Computed values

| Crystal | Symmetry | System | Functional | Remark | Result |
|---|---|---|---|---|---|
| substitutional Cl (for Sc) at the Al₃Sc/wurtzite-AlN (111)/(0001̄) coincidence interface, AlN N-terminated | - | one solute atom per 1.16 nm², matched at 4:13 surface cells, rotated by 13.9°, AlN strained by 3.2% and 3.2% | r2SCAN meta-GGA | not checked against measurements; an idealized interface, with no sites tried inside the AlN; a lower, rearranged form isn't counted; the conductor would break within itself first; the fracture surfaces are metastable; includes a transfer of charge that parted faces wouldn't have | free-surface segregation energy from a substitutional site in bulk Al3Sc (negative if bound) (solute on the AlN fracture surface) -2.80 eV |
| a shorted capacitor of tetragonal (P4mm) PbZr0.5Ti0.5O3 (001) between V(001) electrodes | - | 17 cation planes thick, ending in PbO, ordered alloy, bcc V strained to fit the film, single domain | r2SCAN+rVV10 | not checked against measurements; the electrode is strained by up to 5.3%; an interface reacted | out-of-plane polarization in the film's middle as a share of the bulk's 98 % |
| zinc-blende ZnSe | F-43m | Ag on Zn's site, net spin 1 μB at charge 0 and 0 μB at charge -1 | HISS | such values missed their lab check | relaxation energy (charge 0, from the geometry of charge -1) 0.18 eV; Huang Rhys factor (charge 0, from the geometry of charge -1) 11; effective phonon energy (charge 0, along the 0/-1 configuration coordinate) 14 meV; relaxation energy (charge -1, from the geometry of charge 0) 0.22 eV; Huang Rhys factor (charge -1, from the geometry of charge 0) 12; effective phonon energy (charge -1, along the 0/-1 configuration coordinate) 16 meV |
| a-Si₃N₄ surface at coverages of 4.3 nm⁻² for NH₂ and 4.3 nm⁻² for NH | - | etch step (*N)3Si(NH2) + HF(g) → (*N)2SiF(NH2) + *NH (HF breaking the Si-N back bond, with a neighbouring group of the surface as the proton's relay), at the Si that starts bonded to N at 1.72, N at 1.75, N at 1.77 and N at 1.77 Å, whose 1.77 Å bond breaks, 1.16 nm² cell | RPBE//r2SCAN+rVV10 | r2SCAN+rVV10 missed its lab check on barriers; a barrierless path may exist; a higher saddle may lie on the way; its edge-sharing tetrahedra may be unusually reactive; one patch of a glass that a learned potential made; one site of one small amorphous model; the saddle covers only a later part of the step; the saddle covers only part of the step; the surface is metastable, as it has a lower form | reverse barrier 2.23 eV |
| cubic InAl₃P₄ | P4̄3m | Niᵢ, an ordered alloy | r2SCAN meta-GGA | - | Bader charge of the Ni atom (defect charge +2) 0.39 e; Bader charge of the Ni atom (defect charge +1) 0.12 e; Bader charge of the Ni atom (defect charge 0) -0.14 e |
| adsorbate-free rutile-type SnO₂(110) | - | ordered monolayer of the amine C4H11N (R-NH2 → RNH2*, R = butyl), 4.66 molecules per nm², 2 per cell | r2SCAN+rVV10 on rev-vdW-DF2 geometries | not checked against measurements; sensitive to the slab's thickness; not every molecule is bonded to the surface | reaction energy per molecule (from the uncoated surface and the gas, negative if favourable) -1.66 eV |
| β-Ga₂O₃ | - | S_O-Zn_Ga, in its lowest form at each charge | HSE06 hybrid DFT | its two charges lie on unlike sites or axes; not checked against measurements | transition level above valence band (+3/+1) 1.74 eV; pressure coefficient of the transition level's height above the valence band (+3/+1) -23 meV/GPa; pressure coefficient of the transition level's depth below the conduction band (+3/+1) 70 meV/GPa |
| cubic BN | - | Ti_B, charge +1 | r2SCAN + T-matrix | not checked against measurements; the defect's scattering is probably a little low; a charged defect's resonance can depend on the cell's size | lowest resonant phonon-scattering frequency (sharp or broad, from the scattering phase shifts) 6.7 THz |
| GaN | - | Mg_Ga-Mn_Ga, charge 0, spin 3/2, about Cs symmetry, nucleus: Ga with 4 N at 1.94 to 1.95 Å, 3.22 Å from the atom with the most spin, mean of 2 alike | PBEsol on HSE06 geometries | the isotropic part lacks core polarization | isotropic ⁶⁹Ga hyperfine coupling a 25.6 MHz; axial ⁶⁹Ga hyperfine coupling b (A∥ = a + 2b) 1.92 MHz |
| dissociation of adsorbed SiBr₂Cl to adsorbed SiBrCl and Br on Sc/Si-terminated ScSi(010) (unit cell with c < a < b) | - | - | harmonic transition-state theory on RPBE//rev-vdW-DF2 | the saddle has no imaginary mode on a rigid slab; the barrier may be too low, as DFT didn't follow the whole path | log10 of the forward rate constant in s⁻¹ (200 °C) 12.1; log10 of the forward rate constant in s⁻¹ (300 °C) 12.2; log10 of the forward rate constant in s⁻¹ (400 °C) 12.2; log10 of the backward rate constant in s⁻¹ (300 °C, per site at unit coverages) 1.3 |
| SiO₂(101) (α-cristobalite, 4.9 single silanols/nm²) | - | band of the O-H stretch of OH bonded to Hf (the 3rd highest in wavenumber of 3 such; one mode per cell) at the reacting site before the step Hf-O-H* + InMe3 → Hf-O-InMe2* + CH4 (earlier: HfCl4 binds at O-H and loses Cl as HCl, then H2O replaces the grafted group's Cl with OH, releasing HCl (three times)), 1.6 nm² cell | DFT (PBEsol) | not checked against measurements | infrared intensity (per cell, field normal to the surface) 23 km/mol |
| Si(100)-(2×1), with one F on each dimer atom | - | etch step (*Si)2(*SiF)SiF + F2(g) → (*Si)2SiF2 + *SiF2 (F2 breaking the Si-Si dimer bond; doped with P; P in place of a subsurface Si, two bonds from the site), 1.18 nm² cell | r2SCAN+rVV10 | a state is metallic, and so sensitive to the k-mesh; for very heavy doping, and the dopant's effect is uncertain by about 0.1 eV | length of the new Si-F bond in the product (shorter of two) 1.58 Å; length of the new Si-F bond in the product (longer of two) 1.58 Å |